Calculated properties

Compound	Case	Theory	Remark	Defect formation energy, EF set by the metal electrode, μ from the total energies of the F2 and O2 molecules [eV]
F replacing O in the TiN(001)/m-HfO2(010)/TiN(001) stack with 7.5 additional O per square nanometre	interface 1, 1.6 Å from the electrode's outermost plane, site bonded to 1 Hf and 1 Ti, 9.4×10¹³ /cm²	GGA-PBEsol	one site in one model; not checked against measurements	-1.12